First-principles data

Crystal	Symmetry	System	Theory	Remark	Result
AgAuS2	#12	-	rVV10	without LO-TO splitting	ω_max(Γ) 302 1/cm
NbCuAl	P4/nmm	-	r2SCAN-L	-	mean density of states in a window of roughly ±0.2 eV centred on E_F 0.558 states/eV per atom
KTaAs2	#122	-	DFT-PBEsol	-	E_f -0.09 eV atom⁻¹
zinc-blende CdS	F-43m	+6.75% shear strain between [001] and [110]	DFT-r2SCAN	-	mean nearest-neighbor separation 2.539 Å; min. Cd–1NN distance 2.539 Å; d_max from Cd to its first coordination shell 2.557 Å
PtCuS2	Pmna	-	DFT-r2SCAN	-	cell length a 6.089 Å; unit-cell parameter b 4.826 Å; lattice parameter c 4.974 Å; volumetric mass density 7.333 g cm⁻³; mean nearest-neighbor separation 2.300 Å
Au4CuGaAs	#123	-	r2SCAN-L	-	E_f 0.06 eV atom⁻¹
SrCr2C2	#139	biaxial ε_∥ = +1%, (001) plane	DFT (LDA)	-	net spin moment 0.00 μB/atom
Ru2HfGe2	#139	-	PET-OMat-S (machine-learned potential)	-	E_f -0.33 eV atom⁻¹
Na3HCl2	#164	-	GAM	without LO-TO splitting	ω_max(Γ) 675 1/cm
Hg2SnSiAs4	I-4	-	DFT (LDA)	-	average volume per atom 25.4 Å³/atom
GdLaO2	#12	-	PBEsol+SOC	-	mean density of states in a window of roughly ±0.4 eV centred on E_F 0.544 states/eV per atom; largest single-site spin moment (m_max) 6.649 μB; maximum on-site orbital magnetic moment (absolute value) 0.090 μB
Na2InI3	#71	-	DFT-HSE06	-	calculated bandgap 2.92 eV